Computed values

## HfWSi in Pnma, (100) surface, 6.9 Å film
DFT (PBEsol) results
E_vac − E_F: 3.50 eV